Calculated properties

r2SCAN meta-GGA run on melt-quenched amorphous InGaZnO4 (quench rate 3 K/ps), Ga atom (with a share of the trapped electrons; neighbours O at 1.84, 1.89 and 1.99 Å; nearest metal In at 2.81 Å; 1.64 Å from the defect) at an O vacancy (charge 0; the missing O was bonded to 2 In and 1 Ga; nearest metals Ga at 1.6 Å, In at 1.8 Å, In at 2.4 Å, Ga at 3.3 Å and Zn at 3.4 Å) (remark: such values missed their lab check; a learned potential made the glass) finished: quadrupole interaction constant C_Q of the ⁷¹Ga nucleus = 17.9 MHz, asymmetry parameter η of the electric field gradient tensor = 0.53